Calculated properties

rock salt GaN with P on 4.17% of the anion sites, relaxed lattice, Ga48P2N46 simulation cell by HSE06 on r2SCAN+rVV10 geometries (remark: not checked against measurements) -> valence-band-edge shift from the wurtzite phase, referenced to the anions 0.08 eV, lowest unoccupied level relative to that of the wurtzite phase, aligned at the anions -0.34 eV
(Be, Hf)-codoped GaN in the rocksalt structure (12.5% and 12.5% of cation sites, respectively), cell and ions relaxed to zero stress, single Ga36Be6Hf6N48 SQS cell by HSE06 on r2SCAN+rVV10 geometries (remark: not checked against measurements) -> valence-band-edge shift from the wurtzite phase, referenced to the anions 0.00 eV, lowest unoccupied level relative to that of the wurtzite phase, aligned at the anions -0.33 eV
(Mg, Hf)-codoped AlN in the rocksalt structure (12.5% and 12.5% of cation sites, respectively), cell and ions relaxed to zero stress, single Al36Mg6Hf6N48 SQS cell by HSE06 on r2SCAN+rVV10 geometries (remark: not checked against measurements) -> valence-band-edge shift from the wurtzite phase, referenced to the anions 0.08 eV, lowest unoccupied level relative to that of the wurtzite phase, aligned at the anions -0.49 eV
planar-constrained hexagonal h-GaN with 8.33% of the cations replaced by Li and 16.7% by Ti, cell and ions relaxed to zero stress, single Ga36Ti8Li4N48 SQS cell by HSE06 on r2SCAN+rVV10 geometries (remark: not checked against measurements) -> valence-band-edge shift from the wurtzite phase, referenced to the anions -0.02 eV, lowest unoccupied level relative to that of the wurtzite phase, aligned at the anions -0.03 eV